DFT results

- In2S2Se in Cc: PET-OMat-S (machine-learned potential) arithmetic mean of the Voigt and Reuss shear moduli 11.88 GPa, Young's modulus E in the Hill approximation 29.14 GPa, Hill-averaged Poisson ratio 0.226, aggregate compressional wave velocity V$_P$ 2.820 km/s, isotropic aggregate V$_S$ 1.678 km/s, elastic Debye temperature θ$_D$ 179.4 K
- orthorhombic N5 Nb4 V1 in Amm2: MACE-MPA-0 (machine-learned potential) arithmetic mean of the Voigt and Reuss shear moduli 150.2 GPa, Young's modulus E in the Hill approximation 394.9 GPa, Hill-averaged Poisson ratio 0.314, aggregate compressional wave velocity V$_P$ 8.473 km/s, isotropic aggregate V$_S$ 4.409 km/s, elastic Debye temperature θ$_D$ 669.0 K